InGa3P3Sb (space group Pmm2, orthorhombic), -1.2% uniaxial strain along [100] by PBEsol+D3(BJ) => computed energy band gap 0.0 eV
AlB5N6 (space group Amm2, orthorhombic), at 1 GPa by PBE0@PBE => computed energy band gap 5.4 eV
epsilon-gallium telluride (space group P-6m2, hexagonal) by GW (G₀W₀@PBEsol) => computed energy band gap 0.8 eV; vs expt.: GaTe (C2/m): band gap 1.66 eV (298 K)
GaB2P3 (space group P3m1, trigonal) by HSE06@PBE => computed energy band gap 0.8 eV